Q: What does r²SCAN give for Pt5ZnSe (space group P4/mmm)?
A: The bulk modulus is 182 GPa.

Q: What does r²SCAN give for NaMn5Ir4As (space group P4/nmm)?
A: The volume is 15.2 Å³/atom.

Q: What does r²SCAN give for the (10-1) surface of MgGa2Te4 (space group Pc)?
A: The surface energy is 0.37 J/m2.

Q: What does the study of a defect (r2SCAN, against HSE06's band edges) give for Ni replacing Ti (NiTi) in ZnAl2TiN4 (space group Pc)?
A: The defect's formation energy in mid-gap, under the growth that favours it is 3.36 eV.

Q: What does r²SCAN give for Co5Ga3 (space group Cmmm)?
A: The net moment is 0.76 μB/atom.

Q: What does band alignment in G0W0 (on r2SCAN's bands) give for the (0 1 0) face of RbAl7O2N6 (space group Cmc2_1)?
A: The ionisation energy by G0W0 at the most stable face is 2.79 eV and the electron affinity by G0W0 is -3.04 eV.

Q: What does r2SCAN+rVV10 give for CdZn4S5 (space group P3m1)?
A: The density is 4.35 g/cm³, the energy above competing phases is 23 meV/atom and the cohesive energy is 3.26 eV/atom.

Task: estimate the r²SCAN result for KPtSn (space group Pnma).
Answer: shear modulus 19 GPa and Young's modulus 52 GPa

Task: estimate the r²SCAN result for Ti4Cd4B7 (space group P-3m1).
Answer: energy of formation -0.78 eV/atom

Task: estimate the r²SCAN result for Y2O2Te (space group P-3m1).
Answer: electronic permittivity by r2SCAN 5.95

Q: What does r²SCAN give for Li6TiW(O2)8 (space group C2/m)?
A: The largest atomic moment is 0.43 μB, the magnetisation is 0.09 T, the size of the spin polarisation at Fermi level is 18 % and the lead of parallel spins over the best other order is 31 meV per magnetic atom.

Task: estimate the r²SCAN result for LuNiSn (space group Pnma).
Answer: energy of formation -0.66 eV/atom

Task: estimate the an optimally tuned hybrid (PBE-based) result for Na6(BO4)(BO3) (space group P-1).
Answer: calculated excess of the least direct gap over the band gap, by the optimally tuned hybrid 0.13 eV, tuned share of exact exchange at short range 41.8 % and spread of the Wannier function that it's tuned on 1.72 Å²

Task: estimate the r²SCAN result for the (1 1 -2) face of monoclinic double perovskite Sr2CaMoO6.
Answer: surface energy 1.03 J/m2

Q: What does r2SCAN+rVV10 give for CoSbSe (space group Pbca)?
A: The bulk modulus is 117 GPa.

Task: estimate the r²SCAN result for Hf5As4 (space group P6_3/mcm).
Answer: volume 18.2 Å³/atom